Relaxed structures from a DFT study of these cases:
- atomic Cl on the W(110) surface; 1.8 Cl atoms/nm²
- subsurface interstitial Cl under the W(110) surface; 1.8 Cl atoms/nm²
- inward diffusion of Cl at the W(110) surface; 1.8 Cl atoms/nm²
- the transition state for diffusion of Cl into the W(110) surface; 1.8 Cl atoms/nm²

They can include metastable forms, forms that only their symmetry keeps from distorting, and reference structures, such as a clean host or a free molecule. Many lattices were held, and may come from another functional. Learned potentials proposed many of the starting structures, and made any amorphous part.

A slab (1 Cl and 48 W atoms), relaxed in rev-vdW-DF2 with the first 16 atoms held:
49
Lattice="7.7703 0 0 -2.5901 7.3259 0 0 0 24.7" pbc="T T F"
W 0 0 5.5
W 2.59 0.916 5.5
W 5.18 1.831 5.5
W 0 2.747 5.5
W 2.59 3.663 5.5
W 5.18 4.579 5.5
W 0 5.494 5.5
W 2.59 6.41 5.5
W 3.885 0 7.743
W 6.475 0.916 7.743
W 1.295 1.831 7.743
W 3.885 2.747 7.743
W -1.295 3.663 7.743
W 1.295 4.579 7.743
W 3.885 5.494 7.743
W -1.295 6.41 7.743
W -0.001 0.001 9.987
W 2.59 0.915 9.99
W 5.182 1.833 9.988
W 0 2.748 9.99
W 2.591 3.663 9.987
W 5.181 4.579 9.99
W 0 5.495 9.988
W 2.589 6.41 9.99
W 3.886 0.001 12.227
W 6.474 0.917 12.23
W 1.296 1.832 12.223
W 3.887 2.746 12.23
W 6.474 3.661 12.231
W 1.294 4.579 12.23
W 3.885 5.495 12.223
W -1.294 6.409 12.23
W 2.592 0.922 14.481
W 5.182 1.834 14.495
W -0.006 2.741 14.489
W 2.579 3.663 14.465
W 5.176 4.571 14.489
W 0 5.494 14.474
W 2.596 6.414 14.481
W -2.586 7.316 14.465
W 1.315 1.826 16.636
W 1.304 4.559 16.645
W 3.873 5.512 16.636
W -1.316 6.412 16.645
W 1.26 7.276 16.635
W 6.476 0.886 16.677
W 3.857 2.738 16.677
W -1.257 3.716 16.669
Cl 5.592 2.414 18.579

A slab (1 Cl and 48 W atoms), relaxed in rev-vdW-DF2 with the first 16 atoms held:
49
Lattice="7.7703 0 0 -2.5901 7.3259 0 0 0 24.7" pbc="T T F"
W 0 0 5.5
W 2.59 0.916 5.5
W 5.18 1.831 5.5
W 0 2.747 5.5
W 2.59 3.663 5.5
W 5.18 4.579 5.5
W 0 5.494 5.5
W 2.59 6.41 5.5
W 3.885 0 7.743
W 6.475 0.916 7.743
W 1.295 1.831 7.743
W 3.885 2.747 7.743
W -1.295 3.663 7.743
W 1.295 4.579 7.743
W 3.885 5.494 7.743
W -1.295 6.41 7.743
W 2.596 0.914 9.99
W 5.179 1.833 9.986
W -0.001 2.743 9.986
W 2.595 3.661 9.984
W 5.182 4.58 9.991
W -0.002 5.498 9.985
W 2.594 6.412 9.999
W -2.585 7.322 9.988
W 3.886 0.019 12.24
W 6.499 0.954 12.223
W 1.302 1.83 12.22
W 3.886 2.745 12.242
W -1.297 3.667 12.213
W 1.26 4.533 12.175
W 3.896 5.504 12.234
W -1.293 6.419 12.246
Cl 2.375 6.07 14.104
W 7.759 0 14.465
W 2.55 0.931 14.545
W 5.171 1.822 14.479
W 0.01 2.734 14.464
W 2.574 3.663 14.511
W 5.237 4.539 14.46
W 0.015 5.487 14.529
W 3.735 5.545 16.54
W 6.414 0.934 16.603
W 3.755 0.043 16.689
W 1.246 1.867 16.675
W 3.838 2.793 16.749
W 6.44 3.664 16.688
W 1.203 4.572 16.764
W -1.399 6.405 16.75
W 5.008 4.719 18.427

A slab (1 Cl and 48 W atoms), relaxed in rev-vdW-DF2 with the first 16 atoms held:
49
Lattice="7.7703 0 0 -2.5901 7.3259 0 0 0 24.7" pbc="T T F"
W 0 0 5.5
W 2.59 0.916 5.5
W 5.18 1.831 5.5
W 0 2.747 5.5
W 2.59 3.663 5.5
W 5.18 4.579 5.5
W 0 5.494 5.5
W 2.59 6.41 5.5
W 3.885 0 7.743
W 6.475 0.916 7.743
W 1.295 1.831 7.743
W 3.885 2.747 7.743
W -1.295 3.663 7.743
W 1.295 4.579 7.743
W 3.885 5.494 7.743
W -1.295 6.41 7.743
W 7.765 0.002 9.985
W 2.585 0.917 9.992
W 5.181 1.834 9.99
W 0.005 2.744 10.002
W 2.591 3.668 9.986
W 5.182 4.58 9.991
W -0.001 5.49 9.982
W 2.581 6.416 9.996
W 3.867 0.01 12.246
W 6.47 0.914 12.208
W 1.3 1.83 12.247
W 3.874 2.73 12.222
W -1.279 3.655 12.225
W 1.3 4.58 12.222
W 3.889 5.486 12.201
W -1.277 6.418 12.219
W 5.162 1.849 14.433
W 2.601 3.695 14.415
W 5.169 4.578 14.436
W 2.587 6.417 14.446
W -2.565 7.295 14.371
W 0.016 2.745 14.523
W -0.021 5.51 14.466
Cl 2.024 1.391 16.085
W -1.284 6.435 16.541
W 6.53 0.855 16.57
W 1.379 4.645 16.635
W 3.935 2.72 16.669
W -1.304 3.79 16.743
W 3.929 5.463 16.66
W 1.479 7.263 16.65
W 0.609 2.381 17.669
W 5.629 2.164 18.488

A slab (1 Cl and 48 W atoms), relaxed in rev-vdW-DF2 with the first 16 atoms held:
49
Lattice="7.7703 0 0 -2.5901 7.3259 0 0 0 24.7" pbc="T T F"
W 0 0 5.5
W 2.59 0.916 5.5
W 5.18 1.831 5.5
W 0 2.747 5.5
W 2.59 3.663 5.5
W 5.18 4.579 5.5
W 0 5.494 5.5
W 2.59 6.41 5.5
W 3.885 0 7.743
W 6.475 0.916 7.743
W 1.295 1.831 7.743
W 3.885 2.747 7.743
W -1.295 3.663 7.743
W 1.295 4.579 7.743
W 3.885 5.494 7.743
W -1.295 6.41 7.743
W 7.767 0.001 9.985
W 2.591 0.914 9.992
W 5.184 1.832 9.986
W 0.004 2.745 9.997
W 2.59 3.668 9.985
W 5.182 4.576 9.992
W -0.001 5.49 9.978
W 2.586 6.413 9.999
W 6.479 0.915 12.224
W 1.287 1.84 12.22
W 3.869 2.737 12.217
W 6.468 3.672 12.219
W 1.295 4.586 12.231
W 3.9 5.488 12.209
W -1.291 6.42 12.215
W 1.308 7.314 12.222
W 2.568 3.692 14.439
W -2.547 7.306 14.448
W 5.161 1.822 14.458
W -0.034 2.77 14.452
W 5.175 4.565 14.475
W -0.012 5.51 14.508
W 2.667 6.373 14.457
Cl 2.66 0.837 15.008
W 6.544 0.901 16.64
W 1.238 1.891 16.62
W 1.3 4.6 16.621
W 3.895 2.801 16.687
W 3.895 5.476 16.709
W -1.359 6.301 16.668
W 4.003 0.04 16.779
W 6.468 3.609 16.786
W 5.183 1.746 18.51

A slab (1 Cl and 48 W atoms), relaxed in rev-vdW-DF2 with the first 16 atoms held:
49
Lattice="7.7703 0 0 -2.5901 7.3259 0 0 0 24.7" pbc="T T F"
W 0 0 5.5
W 2.59 0.916 5.5
W 5.18 1.831 5.5
W 0 2.747 5.5
W 2.59 3.663 5.5
W 5.18 4.579 5.5
W 0 5.494 5.5
W 2.59 6.41 5.5
W 3.885 0 7.743
W 6.475 0.916 7.743
W 1.295 1.831 7.743
W 3.885 2.747 7.743
W -1.295 3.663 7.743
W 1.295 4.579 7.743
W 3.885 5.494 7.743
W -1.295 6.41 7.743
W 0.004 0.009 9.997
W 2.594 0.922 9.991
W 5.178 1.831 10.003
W -0.04 2.782 9.954
W 2.59 3.661 10.003
W 5.171 4.565 10.002
W 0.007 5.501 9.997
W 2.636 6.384 9.954
W 1.1 2.041 12.158
W -1.363 6.315 12.188
W 1.557 7.213 12.159
W 6.506 0.919 12.298
W 3.905 2.776 12.273
W 6.444 3.666 12.292
W 1.288 4.609 12.298
W 3.898 5.466 12.292
Cl 2.389 0.631 13.25
W 5.206 1.86 14.587
W 2.608 3.698 14.586
W 5.192 4.595 14.617
W 7.763 0.014 14.654
W 0.017 2.766 14.653
W 0.016 5.493 14.654
W 2.602 6.433 14.653
W 2.654 1.008 15.39
W 6.454 0.907 16.795
W 3.936 2.82 16.849
W -1.286 3.68 16.809
W 1.294 4.556 16.795
W 3.898 5.509 16.809
W -1.314 6.384 16.892
W 1.105 1.902 17.11
W 1.424 7.171 17.108

A slab (1 Cl and 48 W atoms), relaxed in rev-vdW-DF2 with the first 16 atoms held:
49
Lattice="7.7703 0 0 -2.5901 7.3259 0 0 0 24.7" pbc="T T F"
W 0 0 5.5
W 2.59 0.916 5.5
W 5.18 1.831 5.5
W 0 2.747 5.5
W 2.59 3.663 5.5
W 5.18 4.579 5.5
W 0 5.494 5.5
W 2.59 6.41 5.5
W 3.885 0 7.743
W 6.475 0.916 7.743
W 1.295 1.831 7.743
W 3.885 2.747 7.743
W -1.295 3.663 7.743
W 1.295 4.579 7.743
W 3.885 5.494 7.743
W -1.295 6.41 7.743
W 0.001 0 10.002
W 2.586 0.91 9.992
W 5.176 1.823 9.998
W -0.045 2.772 9.955
W 2.584 3.657 9.998
W 5.19 4.593 10.001
W 0 5.496 10.002
W 2.629 6.376 9.955
W 1.039 1.94 12.16
W 3.954 2.844 12.187
W 1.483 7.12 12.16
W 6.445 0.913 12.297
W 6.465 3.69 12.29
W 1.303 4.549 12.297
W 3.915 5.493 12.29
W -1.315 6.381 12.272
Cl 2.8 1.212 13.267
W 5.17 4.564 14.614
W -0.017 5.462 14.579
W 5.155 7.298 14.579
W 5.19 1.82 14.656
W -0.01 2.727 14.652
W 2.577 3.669 14.656
W 2.574 6.394 14.652
W 2.521 0.823 15.404
W 6.507 0.932 16.794
W 6.467 3.652 16.808
W 1.3 4.614 16.795
W 3.878 5.483 16.808
W -1.344 6.34 16.841
W 3.91 2.782 16.896
W 1.174 2.006 17.119
W 1.499 7.27 17.116

A slab (1 Cl and 48 W atoms), relaxed in rev-vdW-DF2 with the first 16 atoms held:
49
Lattice="7.7703 0 0 -2.5901 7.3259 0 0 0 24.7" pbc="T T F"
W 0 0 5.5
W 2.59 0.916 5.5
W 5.18 1.831 5.5
W 0 2.747 5.5
W 2.59 3.663 5.5
W 5.18 4.579 5.5
W 0 5.494 5.5
W 2.59 6.41 5.5
W 3.885 0 7.743
W 6.475 0.916 7.743
W 1.295 1.831 7.743
W 3.885 2.747 7.743
W -1.295 3.663 7.743
W 1.295 4.579 7.743
W 3.885 5.494 7.743
W -1.295 6.41 7.743
W 2.629 3.635 9.94
W -0.039 5.522 9.94
W -0.002 0.009 10.025
W 2.596 0.913 10.016
W 5.19 1.832 10.025
W -0.026 2.711 9.965
W 5.176 4.583 10.016
W 2.6 6.424 10.003
W 1.218 4.472 11.896
W 3.909 0.039 12.28
W 6.498 0.946 12.29
W 1.32 1.818 12.292
W 3.901 2.751 12.277
W 6.455 3.681 12.292
W 3.915 5.53 12.28
W -1.296 6.426 12.277
Cl 1.652 5.067 13.927
W 0.07 0.141 14.638
W 2.664 0.906 14.622
W 5.294 1.944 14.638
W 0.056 2.821 14.602
W 5.152 4.644 14.623
W 2.839 3.439 14.791
W -0.283 5.649 14.782
W 2.805 6.715 14.77
W 1.339 1.911 16.832
W -1.23 3.728 16.831
W 3.907 0.049 16.852
W 6.561 1.033 16.886
W 1.324 4.617 16.912
W 3.928 5.528 16.852
W 3.978 2.782 16.972
W -1.29 6.506 16.965
